Q: What does r2SCAN with hybrid band edges give for GaN with an amorphous Zr0.6Si0.4O1.71N0.19 overlayer (remark: a learned potential made the glass)?
A: The valence band offset E_v(GaN) − E_v(Zr0.6Si0.4O1.71N0.19) is 1.00 eV.

Q: What does r2SCAN with HSE06 band edges give for the Ni3Tc/amorphous ZrO2 interface (remark: a learned potential made the glass; doubtful)?
A: The Schottky barrier Φ_p is 3.51 eV.

Task: estimate the r2SCAN with HSE06 band edges result for the Ga3Ba/amorphous HfO2 interface (remark: a learned potential made the glass; doubtful).
Answer: Schottky barrier Φ_p 4.59 eV

Task: estimate the r2SCAN+rVV10 with HSE06 band edges result for the 1L BiOCl/RhTe2 interface (remark: this method failed a lab check: a barrier's change between two contacts, against spectra).
Answer: Schottky barrier Φ_p 3.08 eV

Q: What does r2SCAN with HSE06 band edges give for the Nb3Au/amorphous ZrO2 interface (remark: a learned potential made the glass; doubtful)?
A: The Schottky barrier Φ_p is 3.90 eV.

Q: What does r2SCAN with HSE06 band edges give for the La3Ni/amorphous ZrO2 interface (remark: a learned potential made the glass; doubtful)?
A: The Schottky barrier Φ_p is 4.34 eV.

Q: What does r2SCAN with HSE06 band edges give for the Y3Au/amorphous ZrO2 interface (remark: a learned potential made the glass; doubtful)?
A: The Schottky barrier Φ_p is 4.31 eV.

Q: What does r2SCAN with HSE06 band edges give for the NbTl/amorphous Al2O3 interface (remark: a learned potential made the glass; doubtful)?
A: The Schottky barrier Φ_p is 4.08 eV.

Q: What does r2SCAN with HSE06 band edges give for the Ir3Au/amorphous HfO2 interface (remark: a learned potential made the glass; doubtful)?
A: The Schottky barrier Φ_p is 3.18 eV.

Q: What does r2SCAN with HSE06 band edges give for the Tl/amorphous Al2O3 interface (remark: a learned potential made the glass; doubtful)?
A: The Schottky barrier Φ_p is 4.59 eV.

Q: What does r2SCAN with hybrid band edges give for GaN with an amorphous Al0.5Dy0.5O1.29N0.14 overlayer (remark: a learned potential made the glass; 4f levels left out)?
A: The valence band offset E_v(GaN) − E_v(Al0.5Dy0.5O1.29N0.14) is 0.415 eV.

Task: estimate the r2SCAN with hybrid band edges result for GaN with an amorphous Al0.9Ti0.1O1.55 overlayer (remark: a learned potential made the glass).
Answer: valence band offset E_v(GaN) − E_v(Al0.9Ti0.1O1.55) 1.33 eV